Computed values

(100) monoclinic Y-Mg-Zn compound Y2MgZn4 surface (#12), terminated by Mg over Zn and, on the other side, terminated by Zn over YZn | r²SCAN | mean surface energy: 1.21 J/m² | mean tensile surface stress averaged over directions: 1.1 N/m
(110) orthorhombic diruthenium trisilicide surface, terminated by Si over Si and Si and, on the other side, terminated by Si over Si and 2 Ru | r²SCAN | mean surface energy: 1.93 J/m² | mean tensile surface stress averaged over directions: 0.0 N/m